First-principles data

Mo(110), with half a layer of O in threefold hollows (2×1), surface O atom (bonded to 3 Mo, and to Si of the adsorbate; 0.1 Å above the adsorbate-free surface's top heavy atom) beside intact adsorbed SiMe2(NMe2)2, coverage 0.89 per nm² by r2SCAN+rVV10 -> minimum bond distance r_min(O–Mo) 2.07 Å, d_max(O–Mo) 2.13 Å, length of the O-Si bond to the adsorbed species 1.91 Å